DFT results

We ran DFT (LDA) on a bilayer of GaSe-type Ga2SSe (Se-Ga-Ga-S from the bottom) on ZrS2 in AbC AccA stacking (site order bottom to top, uppercase = anion, coherently strained layers) (remark: not checked against measurements) and found that its VB edge position relative to E_vac on the upper side is -6.163 eV and its conduction band edge with respect to the vacuum level above the slab is -5.655 eV.
When PtSSe on SnS2 with the S plane at the interface (S-Pt-Se upward), AbC BcA stacking (site order bottom to top, uppercase = anion, coherently strained layers) is calculated with DFT (LDA) (remark: not checked against measurements), the VB edge position relative to E_vac on the upper side is -5.503 eV and the conduction band edge with respect to the vacuum level above the slab is -4.764 eV.
We ran HSE06 on r2SCAN+rVV10 geometries on PtSSe on PtSe2 with the S plane at the interface (S-Pt-Se upward), AbC BcA stacking (site order bottom to top, uppercase = anion, coherently strained layers) (remark: not checked against measurements) and found that its valence-band maximum (VBM) energy referenced to the upper vacuum level, at a fraction 0.24 of the path from Γ to K is -5.327 eV, its layer 1 character of the valence-band maximum (bottom layer = 1) is 67 %, its layer 2 character of the valence-band maximum (bottom layer = 1) is 33 %, its vacuum-aligned CBM (top-side vacuum, 0.48 of the way from Γ to M) is -4.001 eV, its layer-projected weight of the conduction band minimum (CBM) on layer 1 from the bottom is 17 % and its layer-projected weight of the conduction band minimum (CBM) on layer 2 from the bottom is 83 %.
We ran rev-vdW-DF2 on a 0°-aligned MgBr2-on-SnSe2 heterobilayer with AbC-BcA stacking order (site order bottom to top, uppercase = anion, coherently strained layers) (remark: not checked against measurements) and found that its VB edge position relative to E_vac on the upper side is -6.033 eV and its conduction band edge with respect to the vacuum level above the slab is -5.356 eV.
We ran HSE06 on r2SCAN+rVV10 geometries on a bilayer of ZrSSe (S-Zr-Se from the bottom) in AbC BcA stacking (stacking order: bottom → top, anions: uppercase) (remark: not checked against measurements) and found that its VBM at Γ relative to the vacuum level above is -6.480 eV, its layer 1 character of the valence-band maximum (bottom layer = 1) is 10 %, its layer 2 character of the valence-band maximum (bottom layer = 1) is 90 %, its conduction band minimum at M relative to the top vacuum level is -5.181 eV, its layer-projected weight of the conduction band minimum (CBM) on layer 1 from the bottom is 66 % and its layer-projected weight of the conduction band minimum (CBM) on layer 2 from the bottom is 34 %.
When a SnS-type PbGeSSe monolayer with Ge and S on top and Pb and Se on the bottom (polar initial guess, then relaxed) is calculated with HSE06 on r2SCAN+rVV10 geometries (remark: not checked against measurements; another form is lower than the polar one), the minus the ionization energy referenced to the upper vacuum level, with the VBM 0.80 of the way from Γ toward X is -5.695 eV and the Y-point conduction-band minimum (CBM) measured from the upper-surface vacuum level is -4.097 eV.
When the 2D heterojunction of monolayer GaS and polar α-In2Se3-structured monolayer Ga2Te3 (commensurate 2×2/√3×√3 heterobilayer, twist angle 30°, strain applied to the polar layer, whose dipole points away from GaS on its 6-fold coordinated face) is calculated with r2SCAN+rVV10 (remark: not checked against measurements), the valence band maximum relative to the vacuum above (at 0.47 of the way from Γ to K in the supercell's folded zone) is -5.420 eV, the layer 1 character of the valence-band maximum (bottom layer = 1) is 100 %, the layer 2 character of the valence-band maximum (bottom layer = 1) is 0.00 %, the E_CBM − E_vac(above) at M of the supercell's folded zone is -4.966 eV, the layer-projected weight of the conduction band minimum (CBM) on layer 1 from the bottom is 99 % and the layer-projected weight of the conduction band minimum (CBM) on layer 2 from the bottom is 1 %.
When a bilayer of WSiGeN4 (N-Si-N-W-N-Ge-N from the bottom) in AbBcBbA CaAbAaC stacking (stacking order: bottom → top, anions: uppercase) is calculated with rev-vdW-DF2 with spin-orbit coupling (remark: not checked against measurements), the valence-band maximum (VBM) energy referenced to the upper vacuum level, at a fraction 0.03 of the path from Γ to K is -5.730 eV, the layer 1 character of the valence-band maximum (bottom layer = 1) is 2 %, the layer 2 character of the valence-band maximum (bottom layer = 1) is 98 %, the K-point conduction-band minimum (CBM) measured from the upper-surface vacuum level is -4.738 eV, the layer-projected weight of the conduction band minimum (CBM) on layer 1 from the bottom is 100 % and the layer-projected weight of the conduction band minimum (CBM) on layer 2 from the bottom is 0.00 %.
We ran DFT-PBEsol on Janus monolayer TaOClI of NbOI2 type with Cl on top and I on the bottom (polar initial guess, then relaxed) (remark: not checked against measurements; it has no polar well) and found that its VB edge position relative to E_vac on the upper side is -5.750 eV and its conduction band edge with respect to the vacuum level above the slab is -4.935 eV.
When a bilayer of BiTeBr (Te-Bi-Br from the bottom) in AbC BaC stacking (stacking order: bottom → top, anions: uppercase) is calculated with rev-vdW-DF2 (remark: not checked against measurements), the VB edge position relative to E_vac on the upper side is -6.680 eV.
When an antiparallel bilayer of H-WTe2 on PtS2 in AbC BaB stacking (site order bottom to top, uppercase = anion, coherently strained layers) is calculated with rev-vdW-DF2 with spin-orbit coupling (remark: not checked against measurements), the vacuum-aligned VBM at K (upper-side vacuum) is -4.648 eV, the layer 1 character of the valence-band maximum (bottom layer = 1) is 6 %, the layer 2 character of the valence-band maximum (bottom layer = 1) is 94 %, the conduction band edge at a fraction 0.70 of the path from Γ to K with respect to the vacuum level above the slab is -4.481 eV, the layer-projected weight of the conduction band minimum (CBM) on layer 1 from the bottom is 95 % and the layer-projected weight of the conduction band minimum (CBM) on layer 2 from the bottom is 5 %.
We ran r2SCAN+rVV10 on 2L MoSSe (SeMoS–SMoSe, AbA BcB stacking) (vertical pressure P_z = 1 GPa, site labels in bottom-up order, uppercase anions) (remark: not checked against measurements) and found that its VBM at Γ relative to the vacuum level above is -4.826 eV, its layer 1 character of the valence-band maximum (bottom layer = 1) is 47 %, its layer 2 character of the valence-band maximum (bottom layer = 1) is 53 %, its K-point conduction-band minimum (CBM) measured from the upper-surface vacuum level is -3.924 eV, its layer-projected weight of the conduction band minimum (CBM) on layer 1 from the bottom is 100 % and its layer-projected weight of the conduction band minimum (CBM) on layer 2 from the bottom is 0.00 %.